Within DFT (PBEsol), a neutral V_P center in MnMoP2 (space group P63/mmc) (32-atom cell) is found to have a DOS near E_F (about ±0.4 eV) of 0.623 states/eV per atom, a spin polarization near the Fermi level of -7.31 %, a net spin magnetisation per cell of 11.31 μ_B and a maximum local spin moment of 1.861 μ_B.
Within DFT (r2SCAN), La2CoAlO6 (11-20) (space group R-3) (8.0 Å film) is found to have a VBM depth below vacuum of 5.55 eV.
Within PET-OMat-S (machine-learned potential), In2GaAs3 (100) (space group Cmc21) (8.2 Å film) is found to have a surface energy of 0.40 J/m^2.
CrB-type SrGe (001) (14.5 Å film) was studied in r²SCAN+SOC, where its DOS near E_F (about ±0.2 eV) equals 0.212 states/eV per atom.
A Cd_Al center (next to 8 Al and 4 Ta) in TiTaNiAl5 (space group P4/mmm) (1 in 20) was studied in hybrid DFT (HSE06), where its DOS near E_F (about ±0.4 eV) equals 0.423 states/eV per atom, its spin polarization near the Fermi level equals -12.60 % and its maximum local spin moment equals 1.224 μ_B.
Within rev-vdW-DF2, Mn3Ir (111) (space group Pm-3m) (8.2 Å film) (remark: doubtful: it includes the strain energy of another functional's geometry) is found to have a surface energy of 2.69 J/m^2.
Within DFT (r2SCAN), ZrGe3O8 (space group P2) is found to have an E_form of -2.22 eV atom⁻¹.
Within DFT (r2SCAN), a Rh_V center in B-V2O5 (space group C2/c) (1 in 8) is found to have an a-axis lattice constant of 12.03 angstrom, a lattice constant b of 4.646 angstrom, a c-axis length of 5.281 angstrom, a doped-site bond distance d_avg, averaged over the 3 nearest neighbours of 1.906 angstrom and a per-atom volume change ΔV/V_0 of 0.795 %.
Within r²SCAN+rVV10, a neutral Se_Ag center (site 3 of 3) in Ag5SnSe6 (space group C2/m) (36-atom cell, from the pure elements) is found to have a formation energy of 0.62 eV.
Within DFT (r2SCAN), IrPtGe (space group F-43m) is found to have a DOS near E_F (about ±0.4 eV) of 0.324 states/eV per atom.
InGaAl4Sb6 (space group Cm) was studied in GAM, where its average volume per atom equals 32.1 A^3/atom.
Within DFT (r2SCAN), a neutral V_Mo center (site 1 of 2) in Ti3Mo2Al2C3 (space group R3m) (40-atom cell, from the pure elements) is found to have a formation energy of 2.99 eV.
Within hybrid DFT (HSE06), S substituting for F in SrMnF6 (space group R-3m) (1 in 24) is found to have a maximum local spin moment of 2.781 μ_B.
Within DFT (PBEsol), a Hf_Ti center in Ti2VO5 (space group C2/c) (1 in 8) (remark: doubtful: it relaxed to a cell whose proportions differ from the given one's by over 8%) is found to have a net spin magnetisation per cell of 9.884 μ_B and a maximum local spin moment of 1.630 μ_B.
Within DFT (r2SCAN), ScAg8 (110) (space group I4/mmm) (6.1 Å film) is found to have a DOS near E_F (about ±0.2 eV) of 0.425 states/eV per atom.
Within PET-OMAD-S (machine-learned potential), Sr2VN3 (001) (space group C2/c) (18.3 Å film) is found to have a surface energy of 1.00 J/m^2.
Within EAM (force field), MoPd2 (space group Immm) is found to have an average volume per atom of 15.8 A^3/atom.
Within r²SCAN+D3(BJ), BaIn2Ir4Sn4 (space group I-42m) (remark: doubtful: the gap is so narrow that the bands may be inverted) is found to have an average electron effective mass of 0.62 m_0.
La2Ir2Cu (space group C2/m) was studied in mTASK, where its DOS near E_F (about ±0.4 eV) equals 0.489 states/eV per atom.
Within HISS, RuRh2 (001) (space group I4/mmm) (11.3 Å film) is found to have a DOS near E_F (about ±0.2 eV) of 0.704 states/eV per atom.
A neutral V_S center (site 1 of 2) in Zn4S2SeTe (space group P3m1) (32-atom cell) was studied in DFT (PBEsol), where its average outward breathing displacement of the defect's nearest neighbours equals -0.212 angstrom and its max. displacement of host atoms equals 0.879 angstrom.
A sheet of In6Ga2TeSe7 (space group Cm) (1 layer) was studied in r²SCAN+D4+SOC (remark: doubtful: it includes the strain energy of another functional's geometry), where its E_form equals -0.58 eV atom⁻¹.
Within DFT (r2SCAN), a neutral Tl_i center in CsNaTlBi (space group R3m) (32-atom cell) (remark: doubtful) is found to have a net spin magnetisation per cell of 0.341 μ_B and a maximum local spin moment of 0.050 μ_B.
Within LC-ωPBE, a neutral V_Y center in Y2HfO5 (space group C2/c) (32-atom cell) (remark: doubtful) is found to have a calculated largest energy gap near the Fermi level of 7.486 eV.